Computed values

| formula | symmetry | system | method | result |
|---|---|---|---|---|
| beta-Zr$_2$N$_2$S | - | - | DFT (r2SCAN) | mean electron effective mass 0.43 m_e |
| MgGePb$_2$N$_4$ | I$\bar{4}$ | - | PET-MAD-S 1.6 (machine-learned potential) | formation energy 0.11 eV/atom |
| SnCoAg$_2$ | Pm | ferromagnetic | DFT (LDA) | net magnetic moment 0.32 μB/atom |
| ordered Sc$_{0.5}$In$_{0.5}$N | P3m1 | 5 GPa | PET-OMat-S (machine-learned potential) | volume 14.7 Å³/atom |